Simulation summary

TiHf2NbC4 [R3m, rhombohedral], neutral v_C (next to 6 Hf), 32-atom cell; GGA-PBEsol; density of states within about 0.4 eV of the Fermi energy 0.246 states/eV per atom
Ba2Ir3AgSn4 [C222, orthorhombic], Bi_Sn (site 1 of 3), 1 in 12; MACE-MPA-0 (machine-learned potential); substitution energy 0.53 eV
Ir2Si [Fm-3m, cubic], Pb_Si, 1 in 8; GGA-PBEsol; density of states within about 0.4 eV of the Fermi energy 0.848 states/eV per atom
Mg8Al4Ta4SeN15 [P1]; r²SCAN (remark: doubtful); highest spin magnetic moment among all atomic sites 0.301 μB